| Compound | Case | Theory | Length of the first reactant's ruthenium–nitrogen bond undergoing reaction [Å] | Mayer bond index for the Ru-N bond that reacts in the first reactant | Hirshfeld atomic charge on ruthenium in reactant 1 [e] | Bond distance d(H–O) (reactant 2, reacting bond) [Å] | H–O Mayer bond order in the second reactant (reacting bond) |
|---|---|---|---|---|---|---|---|
| gas-phase reaction Ru(cyclo[CHCHCHCHN])(EtCp) + Si(OH)4 → Ru(OSi(OH)3)(EtCp) + cyclo[CHCHCHCHNH] | second reactant: a molecular model of a silanol, in a model with no Si-H; surface modeled: silica | ωB97X-D3(BJ) | 2.18 | 0.42 | 0.31 | 0.96 | 0.94 |